Calculated properties

## PtCuNi (P3m1)
DFT-PBEsol results
remark: doubtful
net magnetic moment μ: 0.17 μB per atom